First-principles data

## Sr₄PaN₄ (strontium protactinium nitride) (space group C2/m, no. 12)
r2SCAN+rVV10 results
E(VB) − E(VB−1) in the spin channel of the valence-band maximum: 0.38 eV

## Li₃Cr₂O₅ (lithium chromium oxide) (space group P1̄, no. 2)
r2SCAN+U results
E(VB) − E(VB−1) in the spin channel of the valence-band maximum: 0.08 eV